Simulation summary

Within r2SCAN+rVV10, hafnium tetrachloride (HfCl4) [P2/c] is found to have a minimum Hf–Cl interatomic distance of 2.31 angstrom.
Within r²SCAN, ScGaO3 [P63/mmc] is found to have a minimum Ga–O interatomic distance of 1.90 angstrom and a minimum Sc–O interatomic distance of 2.14 angstrom.
Ag5BiF8 [I-4m2] was studied in r²SCAN, where its minimum Bi–F interatomic distance equals 2.32 angstrom and its minimum Ag–F interatomic distance equals 2.37 angstrom.
Within r²SCAN, cadmium germanium nitride (CdGeN2) [I-42d] is found to have a minimum Ge–N interatomic distance of 1.86 angstrom and a minimum Cd–N interatomic distance of 2.27 angstrom.
CrNbVO6 [P42nm] was studied in r2SCAN+U, where its minimum V–O interatomic distance equals 1.91 angstrom, its minimum Nb–O interatomic distance equals 1.94 angstrom and its minimum Cr–O interatomic distance equals 1.96 angstrom.
HfNiP [Pnma] was studied in r²SCAN, where its minimum Ni–P interatomic distance equals 2.28 angstrom and its minimum Hf–P interatomic distance equals 2.65 angstrom.
In2Sn3S7 [P21/m] was studied in r²SCAN, where its minimum Sn–S interatomic distance equals 2.55 angstrom and its minimum In–S interatomic distance equals 2.56 angstrom.
Within r2SCAN+rVV10, As2S5 [C2/c] is found to have a shortest S–S bond length of 1.98 angstrom and a minimum As–S interatomic distance of 2.25 angstrom.
Within r²SCAN, silver titanate (Ag2TiO3) [C2/c] is found to have a minimum Ti–O interatomic distance of 1.83 angstrom and a minimum Ag–O interatomic distance of 2.08 angstrom.
Within r²SCAN, BaRh2P2 [I4/mmm] is found to have a minimum Rh–P interatomic distance of 2.34 angstrom and a minimum Ba–P interatomic distance of 3.39 angstrom.
Within r²SCAN, Ca2TiSnSi2O10 [P-1] is found to have a minimum Si–O interatomic distance of 1.63 angstrom, a minimum Ti–O interatomic distance of 1.85 angstrom, a minimum Sn–O interatomic distance of 1.97 angstrom and a minimum Ca–O interatomic distance of 2.25 angstrom.
Within r2SCAN+U, CuMnAsO6 [P-31c] is found to have a minimum As–O interatomic distance of 1.83 angstrom, a minimum Mn–O interatomic distance of 1.87 angstrom and a minimum Cu–O interatomic distance of 2.04 angstrom.
Within r2SCAN+rVV10, Mg2TeSe [P3m1] is found to have a minimum Mg–Se interatomic distance of 2.57 angstrom and a minimum Mg–Te interatomic distance of 2.74 angstrom.
K2UTe3 [C2/m] was studied in r2SCAN+rVV10, where its minimum U–Te interatomic distance equals 3.08 angstrom and its minimum K–Te interatomic distance equals 3.36 angstrom.
TeSO4 [Cc] was studied in r²SCAN, where its minimum S–O interatomic distance equals 1.49 angstrom and its minimum Te–O interatomic distance equals 1.90 angstrom.
Within r²SCAN, TbAsSe [Pnma] is found to have a shortest As–As bond length of 2.56 angstrom and a minimum Tb–Se interatomic distance of 2.89 angstrom.